Computed values

With RPA@r2SCAN, we obtain for tantalum monosulfide [#187] a formation enthalpy of -0.9 eV per atom.
With r2SCAN, we obtain for BaMgBiBr [R-3m] a formation enthalpy of -1.5 eV per atom.
Calculations on Ni5SiAs [#123] with PBEsol yield a formation enthalpy of -0.4 eV per atom.
Calculations on ordered Ba0.5Ca0.5AuAs0.75P0.25 [#8] with r2SCAN yield a formation enthalpy of -1.0 eV per atom.